{"formula": "LaPdSn2", "sg": "Cmcm", "case": "r2SCAN structure, axes a < c < b", "xc": "PBEsol + Boltzmann transport with a constant mean free path", "remark": "not checked against measurements", "transverse orbital magnetoresistance Δρ/ρ (averaged over three axes, with field times mean free path at 100 T nm) [%]": 2.7, "transverse orbital magnetoresistance Δρ/ρ (averaged over three axes, with field times mean free path at 1000 T nm) [%]": 63, "longitudinal orbital magnetoresistance Δρ/ρ (averaged over three axes, with field times mean free path at 100 T nm) [%]": 1.2, "longitudinal orbital magnetoresistance Δρ/ρ (averaged over three axes, with field times mean free path at 1000 T nm) [%]": 22}
{"formula": "Nb4CuSi", "sg": "P4/mcc", "case": "r2SCAN structure", "xc": "r2SCAN + Boltzmann transport with a constant mean free path", "remark": "not checked against measurements", "transverse orbital magnetoresistance Δρ/ρ (averaged over three axes, with field times mean free path at 100 T nm) [%]": 3.6, "transverse orbital magnetoresistance Δρ/ρ (averaged over three axes, with field times mean free path at 1000 T nm) [%]": 62, "longitudinal orbital magnetoresistance Δρ/ρ (averaged over three axes, with field times mean free path at 100 T nm) [%]": 1.2, "longitudinal orbital magnetoresistance Δρ/ρ (averaged over three axes, with field times mean free path at 1000 T nm) [%]": 18}
{"formula": "CaPd2Ge2", "sg": "I4/mmm", "case": "r2SCAN structure", "xc": "LAK + Boltzmann transport with a constant mean free path", "remark": "not checked against measurements", "transverse orbital magnetoresistance Δρ/ρ (averaged over three axes, with field times mean free path at 100 T nm) [%]": 1.2, "transverse orbital magnetoresistance Δρ/ρ (averaged over three axes, with field times mean free path at 1000 T nm) [%]": 35, "longitudinal orbital magnetoresistance Δρ/ρ (averaged over three axes, with field times mean free path at 100 T nm) [%]": 0.69, "longitudinal orbital magnetoresistance Δρ/ρ (averaged over three axes, with field times mean free path at 1000 T nm) [%]": 17}
{"formula": "Nb2Se3", "sg": "P21/m", "case": "r2SCAN structure, axes b < a < c", "xc": "HSE06 + Boltzmann transport with a constant mean free path", "remark": "not checked against measurements", "transverse orbital magnetoresistance Δρ/ρ (averaged over three axes, with field times mean free path at 100 T nm) [%]": 2.9, "transverse orbital magnetoresistance Δρ/ρ (averaged over three axes, with field times mean free path at 1000 T nm) [%]": 68, "longitudinal orbital magnetoresistance Δρ/ρ (averaged over three axes, with field times mean free path at 100 T nm) [%]": 1.4, "longitudinal orbital magnetoresistance Δρ/ρ (averaged over three axes, with field times mean free path at 1000 T nm) [%]": 28}
{"formula": "YPd2Ge", "sg": "Pnma", "case": "r2SCAN structure, axes c < b < a", "xc": "HSE06 + Boltzmann transport with a constant mean free path", "remark": "not checked against measurements", "transverse orbital magnetoresistance Δρ/ρ (averaged over three axes, with field times mean free path at 100 T nm) [%]": 2.4, "transverse orbital magnetoresistance Δρ/ρ (averaged over three axes, with field times mean free path at 1000 T nm) [%]": 71, "longitudinal orbital magnetoresistance Δρ/ρ (averaged over three axes, with field times mean free path at 100 T nm) [%]": 0.84, "longitudinal orbital magnetoresistance Δρ/ρ (averaged over three axes, with field times mean free path at 1000 T nm) [%]": 14}
{"formula": "RbBi2", "sg": "Fd-3m", "case": "r2SCAN structure", "xc": "LAK + Boltzmann transport with a constant mean free path", "remark": "not checked against measurements; without dispersion, so weakly bound layers or chains may lie too far apart", "transverse orbital magnetoresistance Δρ/ρ (averaged over three axes, with field times mean free path at 100 T nm) [%]": 3.7, "transverse orbital magnetoresistance Δρ/ρ (averaged over three axes, with field times mean free path at 1000 T nm) [%]": 81, "longitudinal orbital magnetoresistance Δρ/ρ (averaged over three axes, with field times mean free path at 100 T nm) [%]": 2.5, "longitudinal orbital magnetoresistance Δρ/ρ (averaged over three axes, with field times mean free path at 1000 T nm) [%]": 46}
{"formula": "SrAu2Si2", "sg": "I4/mmm", "case": "r2SCAN structure", "xc": "r2SCAN + Boltzmann transport with a constant mean free path", "remark": "not checked against measurements", "transverse orbital magnetoresistance Δρ/ρ (averaged over three axes, with field times mean free path at 100 T nm) [%]": 0.82, "transverse orbital magnetoresistance Δρ/ρ (averaged over three axes, with field times mean free path at 1000 T nm) [%]": 26, "longitudinal orbital magnetoresistance Δρ/ρ (averaged over three axes, with field times mean free path at 100 T nm) [%]": 0.27, "longitudinal orbital magnetoresistance Δρ/ρ (averaged over three axes, with field times mean free path at 1000 T nm) [%]": 9.6}
{"formula": "KIn4", "sg": "I4/mmm", "case": "r2SCAN structure", "xc": "r2SCAN with spin–orbit coupling + Boltzmann transport with a constant mean free path", "remark": "not checked against measurements", "transverse orbital magnetoresistance Δρ/ρ (averaged over three axes, with field times mean free path at 100 T nm) [%]": 3.1, "transverse orbital magnetoresistance Δρ/ρ (averaged over three axes, with field times mean free path at 1000 T nm) [%]": 80, "longitudinal orbital magnetoresistance Δρ/ρ (averaged over three axes, with field times mean free path at 100 T nm) [%]": 1.2, "longitudinal orbital magnetoresistance Δρ/ρ (averaged over three axes, with field times mean free path at 1000 T nm) [%]": 18}
{"formula": "ZrAs2", "sg": "Pnma", "case": "r2SCAN structure, axes b < a < c", "xc": "r2SCAN with spin–orbit coupling + Boltzmann transport with a constant mean free path", "remark": "not checked against measurements", "transverse orbital magnetoresistance Δρ/ρ (averaged over three axes, with field times mean free path at 100 T nm) [%]": 4.2, "transverse orbital magnetoresistance Δρ/ρ (averaged over three axes, with field times mean free path at 1000 T nm) [%]": 110, "longitudinal orbital magnetoresistance Δρ/ρ (averaged over three axes, with field times mean free path at 100 T nm) [%]": 1.2, "longitudinal orbital magnetoresistance Δρ/ρ (averaged over three axes, with field times mean free path at 1000 T nm) [%]": 22}
{"formula": "Cu3Au-type Pt3In", "case": "r2SCAN structure", "xc": "r2SCAN + Boltzmann transport with a constant mean free path", "remark": "not checked against measurements", "transverse orbital magnetoresistance Δρ/ρ (averaged over three axes, with field times mean free path at 100 T nm) [%]": 0.67, "transverse orbital magnetoresistance Δρ/ρ (averaged over three axes, with field times mean free path at 1000 T nm) [%]": 31, "longitudinal orbital magnetoresistance Δρ/ρ (averaged over three axes, with field times mean free path at 100 T nm) [%]": 0.44, "longitudinal orbital magnetoresistance Δρ/ρ (averaged over three axes, with field times mean free path at 1000 T nm) [%]": 21}
{"formula": "CaNi12B6", "sg": "R-3m", "case": "r2SCAN structure", "xc": "PBEsol + Boltzmann transport with a constant mean free path", "remark": "not checked against measurements", "transverse orbital magnetoresistance Δρ/ρ (averaged over three axes, with field times mean free path at 100 T nm) [%]": 2.3, "transverse orbital magnetoresistance Δρ/ρ (averaged over three axes, with field times mean free path at 1000 T nm) [%]": 47, "longitudinal orbital magnetoresistance Δρ/ρ (averaged over three axes, with field times mean free path at 100 T nm) [%]": 1.1, "longitudinal orbital magnetoresistance Δρ/ρ (averaged over three axes, with field times mean free path at 1000 T nm) [%]": 23}
{"formula": "CaIn", "sg": "I4/mmm", "case": "r2SCAN structure", "xc": "HSE06 + Boltzmann transport with a constant mean free path", "remark": "not checked against measurements", "transverse orbital magnetoresistance Δρ/ρ (averaged over three axes, with field times mean free path at 100 T nm) [%]": 1.5, "transverse orbital magnetoresistance Δρ/ρ (averaged over three axes, with field times mean free path at 1000 T nm) [%]": 33, "longitudinal orbital magnetoresistance Δρ/ρ (averaged over three axes, with field times mean free path at 100 T nm) [%]": 0.81, "longitudinal orbital magnetoresistance Δρ/ρ (averaged over three axes, with field times mean free path at 1000 T nm) [%]": 13}
{"formula": "BaRhIn2", "sg": "Cmcm", "case": "r2SCAN structure, axes a < c < b", "xc": "r2SCAN + Boltzmann transport with a constant mean free path", "remark": "not checked against measurements", "transverse orbital magnetoresistance Δρ/ρ (averaged over three axes, with field times mean free path at 100 T nm) [%]": 2.6, "transverse orbital magnetoresistance Δρ/ρ (averaged over three axes, with field times mean free path at 1000 T nm) [%]": 56, "longitudinal orbital magnetoresistance Δρ/ρ (averaged over three axes, with field times mean free path at 100 T nm) [%]": 1.1, "longitudinal orbital magnetoresistance Δρ/ρ (averaged over three axes, with field times mean free path at 1000 T nm) [%]": 15}
{"formula": "Li2CdPb", "sg": "Fm-3m", "case": "r2SCAN structure", "xc": "PBEsol + Boltzmann transport with a constant mean free path", "remark": "not checked against measurements", "transverse orbital magnetoresistance Δρ/ρ (averaged over three axes, with field times mean free path at 100 T nm) [%]": 1.2, "transverse orbital magnetoresistance Δρ/ρ (averaged over three axes, with field times mean free path at 1000 T nm) [%]": 39, "longitudinal orbital magnetoresistance Δρ/ρ (averaged over three axes, with field times mean free path at 100 T nm) [%]": 0.84, "longitudinal orbital magnetoresistance Δρ/ρ (averaged over three axes, with field times mean free path at 1000 T nm) [%]": 19}
{"formula": "Mo2Ni6P3", "sg": "Pmmn", "case": "r2SCAN structure, axes a < c < b", "xc": "PBEsol + Boltzmann transport with a constant mean free path", "remark": "not checked against measurements", "transverse orbital magnetoresistance Δρ/ρ (averaged over three axes, with field times mean free path at 100 T nm) [%]": 2.7, "transverse orbital magnetoresistance Δρ/ρ (averaged over three axes, with field times mean free path at 1000 T nm) [%]": 55, "longitudinal orbital magnetoresistance Δρ/ρ (averaged over three axes, with field times mean free path at 100 T nm) [%]": 1.1, "longitudinal orbital magnetoresistance Δρ/ρ (averaged over three axes, with field times mean free path at 1000 T nm) [%]": 21}
{"formula": "Ca5Au4", "sg": "P21/c", "case": "r2SCAN structure, axes c < a < b", "xc": "PBEsol + Boltzmann transport with a constant mean free path", "remark": "not checked against measurements", "transverse orbital magnetoresistance Δρ/ρ (averaged over three axes, with field times mean free path at 100 T nm) [%]": 5.0, "transverse orbital magnetoresistance Δρ/ρ (averaged over three axes, with field times mean free path at 1000 T nm) [%]": 97, "longitudinal orbital magnetoresistance Δρ/ρ (averaged over three axes, with field times mean free path at 100 T nm) [%]": 3.0, "longitudinal orbital magnetoresistance Δρ/ρ (averaged over three axes, with field times mean free path at 1000 T nm) [%]": 38}
{"formula": "TlMo3Te3", "sg": "P63/m", "case": "r2SCAN structure", "xc": "LAK + Boltzmann transport with a constant mean free path", "remark": "not checked against measurements; without dispersion, so weakly bound layers or chains may lie too far apart; its Fermi surface is small, so slight doping could change this greatly", "transverse orbital magnetoresistance Δρ/ρ (averaged over three axes, with field times mean free path at 100 T nm) [%]": 0.73, "transverse orbital magnetoresistance Δρ/ρ (averaged over three axes, with field times mean free path at 1000 T nm) [%]": 57, "longitudinal orbital magnetoresistance Δρ/ρ (averaged over three axes, with field times mean free path at 100 T nm) [%]": 0.48, "longitudinal orbital magnetoresistance Δρ/ρ (averaged over three axes, with field times mean free path at 1000 T nm) [%]": 30}
{"formula": "CoSn-type NiIn", "case": "r2SCAN structure", "xc": "PBEsol + Boltzmann transport with a constant mean free path", "remark": "not checked against measurements", "transverse orbital magnetoresistance Δρ/ρ (averaged over three axes, with field times mean free path at 100 T nm) [%]": 0.88, "transverse orbital magnetoresistance Δρ/ρ (averaged over three axes, with field times mean free path at 1000 T nm) [%]": 22, "longitudinal orbital magnetoresistance Δρ/ρ (averaged over three axes, with field times mean free path at 100 T nm) [%]": 0.47, "longitudinal orbital magnetoresistance Δρ/ρ (averaged over three axes, with field times mean free path at 1000 T nm) [%]": 11}
{"formula": "LuCd2", "sg": "P6/mmm", "case": "r2SCAN structure", "xc": "PBEsol + Boltzmann transport with a constant mean free path", "remark": "not checked against measurements; the lattice has imaginary phonons at 295 K in one or more functionals", "transverse orbital magnetoresistance Δρ/ρ (averaged over three axes, with field times mean free path at 100 T nm) [%]": 0.82, "transverse orbital magnetoresistance Δρ/ρ (averaged over three axes, with field times mean free path at 1000 T nm) [%]": 21, "longitudinal orbital magnetoresistance Δρ/ρ (averaged over three axes, with field times mean free path at 100 T nm) [%]": 0.37, "longitudinal orbital magnetoresistance Δρ/ρ (averaged over three axes, with field times mean free path at 1000 T nm) [%]": 9.2}
{"formula": "α-WB", "case": "r2SCAN structure", "xc": "r2SCAN + Boltzmann transport with a constant mean free path", "remark": "not checked against measurements", "transverse orbital magnetoresistance Δρ/ρ (averaged over three axes, with field times mean free path at 100 T nm) [%]": 1.2, "transverse orbital magnetoresistance Δρ/ρ (averaged over three axes, with field times mean free path at 1000 T nm) [%]": 36, "longitudinal orbital magnetoresistance Δρ/ρ (averaged over three axes, with field times mean free path at 100 T nm) [%]": 0.62, "longitudinal orbital magnetoresistance Δρ/ρ (averaged over three axes, with field times mean free path at 1000 T nm) [%]": 19}
{"formula": "NaHg2", "sg": "P6/mmm", "case": "r2SCAN structure", "xc": "r2SCAN + Boltzmann transport with a constant mean free path", "remark": "not checked against measurements; the lattice has imaginary phonons at 295 K in one or more functionals", "transverse orbital magnetoresistance Δρ/ρ (averaged over three axes, with field times mean free path at 100 T nm) [%]": 1.0, "transverse orbital magnetoresistance Δρ/ρ (averaged over three axes, with field times mean free path at 1000 T nm) [%]": 27, "longitudinal orbital magnetoresistance Δρ/ρ (averaged over three axes, with field times mean free path at 100 T nm) [%]": 0.33, "longitudinal orbital magnetoresistance Δρ/ρ (averaged over three axes, with field times mean free path at 1000 T nm) [%]": 7.7}
{"formula": "Ba3Cd2As4", "sg": "C2/m", "case": "r2SCAN structure, axes b < c < a", "xc": "PBEsol + Boltzmann transport with a constant mean free path", "remark": "not checked against measurements; without dispersion, so weakly bound layers or chains may lie too far apart; its Fermi surface is small, so slight doping could change this greatly; it has a gap, or nearly one, in some functional, so may be no metal", "transverse orbital magnetoresistance Δρ/ρ (averaged over three axes, with field times mean free path at 100 T nm) [%]": 7.7, "transverse orbital magnetoresistance Δρ/ρ (averaged over three axes, with field times mean free path at 1000 T nm) [%]": 170, "longitudinal orbital magnetoresistance Δρ/ρ (averaged over three axes, with field times mean free path at 100 T nm) [%]": 5.2, "longitudinal orbital magnetoresistance Δρ/ρ (averaged over three axes, with field times mean free path at 1000 T nm) [%]": 67}
{"formula": "Zr5Ge3", "sg": "P63/mcm", "case": "r2SCAN structure", "xc": "r2SCAN with spin–orbit coupling + Boltzmann transport with a constant mean free path", "remark": "not checked against measurements", "transverse orbital magnetoresistance Δρ/ρ (averaged over three axes, with field times mean free path at 100 T nm) [%]": 1.9, "transverse orbital magnetoresistance Δρ/ρ (averaged over three axes, with field times mean free path at 1000 T nm) [%]": 44, "longitudinal orbital magnetoresistance Δρ/ρ (averaged over three axes, with field times mean free path at 100 T nm) [%]": 0.66, "longitudinal orbital magnetoresistance Δρ/ρ (averaged over three axes, with field times mean free path at 1000 T nm) [%]": 12}
{"formula": "LaCu2Ge2", "sg": "I4/mmm", "case": "r2SCAN structure", "xc": "LAK + Boltzmann transport with a constant mean free path", "remark": "not checked against measurements", "transverse orbital magnetoresistance Δρ/ρ (averaged over three axes, with field times mean free path at 100 T nm) [%]": 0.91, "transverse orbital magnetoresistance Δρ/ρ (averaged over three axes, with field times mean free path at 1000 T nm) [%]": 28, "longitudinal orbital magnetoresistance Δρ/ρ (averaged over three axes, with field times mean free path at 100 T nm) [%]": 0.55, "longitudinal orbital magnetoresistance Δρ/ρ (averaged over three axes, with field times mean free path at 1000 T nm) [%]": 19}